Simulation summary

crystal	system	method	remark	initial-state O 1s core-level binding energy shift relative to the O average in the defect-free film [eV]	O 1s BE shift (initial state only, same atom, defective minus pristine) [eV]
amorphous phase of InGaZnO4 (270 K/ps quench)	O atom (bonded to 1 In, 1 Ga and 2 Zn; 3.69 Å from the defect) at an O vacancy holding one H (charge +1; as H on metal; the missing O was bonded to 2 In and 2 Ga; nearest metals Ga at 1.8 Å, In at 2.1 Å, Ga at 2.3 Å, In at 2.5 Å and In at 3.6 Å)	r2SCAN meta-GGA	not checked against measurements; a learned potential made the glass; without the cell's charged background, about 0.2 eV higher per unit of positive charge; with the core hole its sign may differ	0.58	0.20